Calculated properties

XeF2 adsorbed on bare β-Si3N4(0001), coverage 0.67 per nm², reacted: split into Xe (on Si) and 2 × F (on Si), 2 Xe-F bonds opened
functional: r²SCAN+rVV10
remark: the surface is metastable, as it has a lower form
shortest Xe_ads–Si_surf bond distance: 2.86 Å
shortest F_ads–Si_surf bond distance: 1.57 Å